Simulation summary

Within EAM (force field), hexagonal CoPtCu$_6$ (space group #187) (on the lattice of CoPtNi6) is found to have a single-crystal elastic constant C44 of 60.63 GPa, a polycrystalline Poisson's ratio ν (Hill average) of 0.335, a polycrystalline longitudinal sound velocity of 4.961 km/s, a transverse sound velocity v$_t$ of the polycrystalline aggregate of 2.471 km/s and a θ$_D$ from elastic constants of 369.6 K. rhombohedral Al$_4$As$_3$Sb (space group #160) was studied in PET-MAD-S 1.6 (machine-learned potential), where its single-crystal elastic constant C44 equals 32.48 GPa, its polycrystalline Poisson's ratio ν (Hill average) equals 0.261, its hardness (Vickers, empirical estimate) equals 5.416 GPa, its polycrystalline longitudinal sound velocity equals 5.362 km/s, its transverse sound velocity v$_t$ of the polycrystalline aggregate equals 3.051 km/s and its θ$_D$ from elastic constants equals 347.8 K. Ta2Co3NiSi4 (space group P-4m2) was studied in PET-OMat-S (machine-learned potential), where its single-crystal elastic constant C44 equals 85.40 GPa, its polycrystalline Poisson's ratio ν (Hill average) equals 0.311, its polycrystalline longitudinal sound velocity equals 5.865 km/s, its transverse sound velocity v$_t$ of the polycrystalline aggregate equals 3.069 km/s and its θ$_D$ from elastic constants equals 436.9 K. Within SevenNet-0 (machine-learned potential), hexagonal Cs$_5$KP$_2$ (space group #187) is found to have a single-crystal elastic constant C44 of 6.04 GPa, a polycrystalline Poisson's ratio ν (Hill average) of 0.375, a polycrystalline longitudinal sound velocity of 2.235 km/s, a transverse sound velocity v$_t$ of the polycrystalline aggregate of 0.999 km/s and a θ$_D$ from elastic constants of 94.32 K. HfCu2Zn (space group P4/mmm) was studied in MACE-MPA-0 (machine-learned potential), where its single-crystal elastic constant C44 equals 58.62 GPa, its polycrystalline Poisson's ratio ν (Hill average) equals 0.355, its polycrystalline longitudinal sound velocity equals 3.557 km/s, its transverse sound velocity v$_t$ of the polycrystalline aggregate equals 1.684 km/s and its θ$_D$ from elastic constants equals 228.1 K. Within PET-OMat-S (machine-learned potential), tetragonal V$_8$Re (space group #139) is found to have a single-crystal elastic constant C44 of 17.61 GPa, a polycrystalline Poisson's ratio ν (Hill average) of 0.421, a polycrystalline longitudinal sound velocity of 5.325 km/s, a transverse sound velocity v$_t$ of the polycrystalline aggregate of 1.964 km/s and a θ$_D$ from elastic constants of 278.4 K. hexagonal SnSiNi$_6$Ge$_4$ (space group #191) was studied in MACE-MPA-0 (machine-learned potential), where its single-crystal elastic constant C44 equals 50.04 GPa, its polycrystalline Poisson's ratio ν (Hill average) equals 0.292, its polycrystalline longitudinal sound velocity equals 5.433 km/s, its transverse sound velocity v$_t$ of the polycrystalline aggregate equals 2.945 km/s and its θ$_D$ from elastic constants equals 401.4 K. tetragonal Ag$_7$Cu (space group #123) was studied in MACE-MPA-0 (machine-learned potential), where its single-crystal elastic constant C44 equals 43.56 GPa, its polycrystalline Poisson's ratio ν (Hill average) equals 0.356, its polycrystalline longitudinal sound velocity equals 3.526 km/s, its transverse sound velocity v$_t$ of the polycrystalline aggregate equals 1.668 km/s and its θ$_D$ from elastic constants equals 216.2 K.